First-principles data

formula	case	method	remark	result
W-doped InGaZnO4 (R3m, 11.1% of Zn sites substituted, 1.4×10²¹ cm⁻³)	gallium and zinc occupying different crystal layers, neutral dopant superlattice, r2SCAN cell parameters of the undoped host, site symmetry m (Cs), SOC excluded	LAK on r²SCAN geometries	not checked against measurements	Fermi level relative to the conduction band minimum 1.799 eV
the reaction CH3OH* → CH2OH* + H* on Si-terminated TaSi2(10-12)	-	rev-vdW-DF2	this method missed its lab check	activation energy from the adsorbed reactant 1.32 eV; apparent activation barrier, referenced to the gas-phase reactant 0.73 eV